the Al vacancy on Al-terminated D022 Al3Ta(101) (ideal cut, lowest-energy termination) was studied in RPBE + transition-state theory with r2SCAN vibrations (remark: the same calculation in r2SCAN missed its lab check on pure metals' adatoms; this ideal face wouldn't be stable in equilibrium), where its decimal logarithm of the defect diffusivity in cm²/s for surface migration across [010] at 300 °C equals -9.4, its log10(δD_s / cm³ s⁻¹) at 100 °C across [010], stoichiometric crystal equals -26.3, its log10(δD_s / cm³ s⁻¹) at 300 °C across [010], stoichiometric crystal equals -20.6 and its log10(δD_s / cm³ s⁻¹) at 400 °C across [010], stoichiometric crystal equals -19.1.

Si on Ru's site paired with one Ru vacancy in RuSi (Pm-3m) was studied in r2SCAN + transition-state theory with r2SCAN vibrations (remark: this method missed its lab check on diffusion in compounds; may depend on the cell's size), where its log10 D$_d$ (D$_d$ in cm²/s, diffusivity of the defect itself, T = 300 °C) equals -24.4.

Within RPBE + transition-state theory with r2SCAN vibrations, the Hf vacancy on Hf/Si-terminated FeB-type HfSi(110) (ideal cut) (remark: the same calculation in r2SCAN missed its lab check on pure metals' adatoms; another, rearranged cut of this plane is lower; this ideal face wouldn't be stable in equilibrium) is found to have a log10 of the defect diffusivity along [001] in cm²/s at 300 °C of -31.5.

Within r2SCAN + transition-state theory with r2SCAN vibrations, Ir$_{i}$ in Al$_3$Ir (#194) (remark: this method missed its lab check on diffusion in compounds; a lower path may exist; may depend on the cell's size; may not be converged with the cell's size; the crystal distorts easily, so it may depend on the cell) is found to have a log10 of the defect diffusivity in the basal plane in cm²/s at 300 °C of -10.5.

the Hf vacancy on Hf/Si-terminated CuAl2-type Hf2Si(101) (ideal cut, lowest-energy termination) was studied in PBEsol + transition-state theory with r2SCAN vibrations (remark: the same calculation in r2SCAN missed its lab check on pure metals' adatoms; this ideal face wouldn't be stable in equilibrium; the path runs obliquely to this direction), where its log10 of the defect diffusivity along [$\bar{1}$$\bar{1}$1] in cm²/s at 300 °C equals -22.5, its log10 of the mass-transfer surface diffusivity δ$_s$·D$_s$ in cm^3/s along [$\bar{1}$$\bar{1}$1] at 100 °C, stoichiometric composition equals -52.1, its log10 of the mass-transfer surface diffusivity δ$_s$·D$_s$ in cm^3/s along [$\bar{1}$$\bar{1}$1] at 300 °C, stoichiometric composition equals -37.0 and its log10 of the mass-transfer surface diffusivity δ$_s$·D$_s$ in cm^3/s along [$\bar{1}$$\bar{1}$1] at 400 °C, stoichiometric composition equals -32.8.

Within PBEsol + transition-state theory with r2SCAN vibrations, Lu$_{i}$ in lutetium monosilicide (#63) (remark: the same calculation in r2SCAN missed its lab check on diffusion in compounds; its lowest form is Lu on Si's site plus Si interstitial) is found to have a log10 of the defect diffusion coefficient along the b axis in cm²/s at 300 °C of -15.2.

Within r2SCAN + transition-state theory with r2SCAN vibrations, Va$_{Zr}$ in zirconium monosilicide (#63) (remark: this method missed its lab check on diffusion in compounds; a lower path may exist) is found to have a log10 of the defect diffusion coefficient along the b axis in cm²/s at 300 °C of -41.1.

the Al vacancy on Al/Lu-terminated C15 Al2Lu(110) (ideal cut, lowest-energy termination) was studied in PBEsol + transition-state theory with r2SCAN vibrations (remark: the same calculation in r2SCAN missed its lab check on pure metals' adatoms; its lowest form is Al vacancy plus Al on Lu's site plus Lu on Al's site; a lower path may exist; this ideal face wouldn't be stable in equilibrium), where its decimal logarithm of the defect diffusivity in cm²/s for surface migration across [$\bar{1}$10] at 300 °C equals -20.0, its log10(δD_s / cm³ s⁻¹) at 100 °C across [$\bar{1}$10], stoichiometric crystal equals -47.9, its log10(δD_s / cm³ s⁻¹) at 300 °C across [$\bar{1}$10], stoichiometric crystal equals -33.8 and its log10(δD_s / cm³ s⁻¹) at 400 °C across [$\bar{1}$10], stoichiometric crystal equals -30.0.

Within r2SCAN + transition-state theory with r2SCAN vibrations, Va$_{Zr}$ in Zr$_4$Al$_3$ (#191) (remark: this method missed its lab check on diffusion in compounds; a lower path may exist; uses lower magnetic states in which it wasn't relaxed) is found to have a log10 of the defect diffusivity in the basal plane in cm²/s at 300 °C of -27.4.

Within r2SCAN + transition-state theory with r2SCAN vibrations, Ni$_{i}$ in trinickel silicide (#221) (remark: this method missed its lab check on diffusion in compounds; uses lower magnetic states in which it wasn't relaxed) is found to have a log10 D$_d$ (D$_d$ in cm²/s, diffusivity of the defect itself, T = 300 °C) of -4.8.

the Y vacancy on Al-terminated D019 Al3Y(10-11) (ideal cut, lowest-energy termination) was studied in RPBE + transition-state theory with r2SCAN vibrations (remark: the same calculation in r2SCAN missed its lab check on pure metals' adatoms; its lowest form is Al vacancy plus Al on Y's site; a lower path may exist; this ideal face wouldn't be stable in equilibrium), where its decimal logarithm of the defect diffusivity in cm²/s for surface migration across [010] at 300 °C equals -29.6, its log10(δD_s / cm³ s⁻¹) at 100 °C across [010], stoichiometric crystal equals -58.8, its log10(δD_s / cm³ s⁻¹) at 300 °C across [010], stoichiometric crystal equals -40.7 and its log10(δD_s / cm³ s⁻¹) at 400 °C across [010], stoichiometric crystal equals -35.7.

Ca-Si divacancy in CaSi (Cmcm) was studied in r2SCAN + transition-state theory with r2SCAN vibrations (remark: this method missed its lab check on diffusion in compounds; uses lower magnetic states in which it wasn't relaxed), where its log10 D$_d$ ∥ c (defect diffusivity in cm²/s, T = 300 °C) equals -13.3.